Calculated properties

[r2SCAN] HfNbC2 (P4/nmm): average volume per atom = 12 Å³/atom
[RPBE] MgIr2PtGe2 (Pnma), (001)-oriented surface: E_ads(H) from RPBE = -0.24 eV, E_ads of OH (RPBE) = -0.38 eV, RPBE adsorption energy difference ΔE_H − ΔE_OH = 0.14 eV